silver solute at the Σ11[11̄0](332) symmetrical tilt grain boundary in face-centered cubic copper, one solute atom per 1.20 nm² by DFT-r2SCAN (remark: not checked against measurements) => free-surface segregation energy from a substitutional site in bulk Cu (negative if bound) (solute at its most stable site on either fracture surface) -0.76 eV
Ag-segregated Cu(111)/wz-AlN(0001̄) coincidence interface, N-terminated, one solute atom per 0.72 nm², matched at 13:9 surface cells, rotated by 13.9°, AlN strained by -2.2% and -2.2% by DFT-r2SCAN (remark: not checked against measurements; an idealized interface, with no sites tried inside the AlN; the fracture surfaces are metastable; the conductor would break within itself first; includes a transfer of charge that parted faces wouldn't have) => free-surface segregation energy from a substitutional site in bulk Cu (negative if bound) (solute on the AlN fracture surface) -0.52 eV
In at the coincidence interface of Cu(111) with bcc Ta(110), one solute atom per 0.78 nm², matched at 14:10 surface cells, rotated by 10.2°, Ta strained by 3.1% and -2.7% by DFT-r2SCAN (remark: not checked against measurements; an idealized interface, with no sites tried inside the Ta; the conductor would break within itself first) => free-surface segregation energy from a substitutional site in bulk Cu (negative if bound) (solute on the Cu fracture surface) -1.22 eV
interfacial Ta in the Cu(111)/Ti-TiN(111) coincidence interface (Ti-terminated TiN), one solute atom per 0.66 nm², matched at 4:3 surface cells, rotated by 30°, TiN strained by -2.4% and -2.4% by DFT-r2SCAN (remark: not checked against measurements; an idealized interface, with no sites tried inside the TiN; the conductor would break within itself first) => free-surface segregation energy from a substitutional site in bulk Cu (negative if bound) (solute on the Cu fracture surface) -0.01 eV
S at the Cu(111)‖3C-SiC(111) coincidence interface, SiC being Si-terminated, one solute atom per 0.72 nm², matched at 13:9 surface cells, rotated by 13.9°, SiC strained by -1.4% and -1.4% by DFT-r2SCAN (remark: not checked against measurements; an idealized interface, with no sites tried inside the SiC; the conductor would break within itself first; includes a transfer of charge that parted faces wouldn't have) => free-surface segregation energy from a substitutional site in bulk Cu (negative if bound) (solute on the SiC fracture surface) -3.58 eV
cobalt at the coincidence-lattice interface of copper (111) with the (0001) face of β-phase Si₃N₄, one solute atom per 0.50 nm², matched at 9:1 surface cells, rotated by 0°, Si3N4 strained by -0.3% and -0.3% by DFT-r2SCAN (remark: not checked against measurements; an idealized interface, with no sites tried inside the Si3N4; the conductor would break within itself first; the fracture surfaces are metastable) => free-surface segregation energy from a substitutional site in bulk Cu (negative if bound) (solute on the Cu fracture surface) 0.02 eV
Al at the Cu(111)/TaN(0001) coincidence interface with N-terminated WC-type TaN, one solute atom per 0.66 nm², matched at 4:3 surface cells, rotated by 30°, TaN strained by -0.6% and -0.6% by DFT-r2SCAN (remark: not checked against measurements; an idealized interface, with no sites tried inside the TaN; the fracture surfaces are metastable) => free-surface segregation energy from a substitutional site in bulk Cu (negative if bound) (solute on the TaN fracture surface) -1.22 eV
Al at the coincidence interface of Cu(111) with Ru(0001), one solute atom per 0.72 nm², matched at 13:12 surface cells, rotated by 16.1°, Ru strained by -2.7% and -2.7% by DFT-r2SCAN (remark: not checked against measurements; an idealized interface, with no sites tried inside the Ru; the conductor would break within itself first) => free-surface segregation energy from a substitutional site in bulk Cu (negative if bound) (solute on the Cu fracture surface) -0.17 eV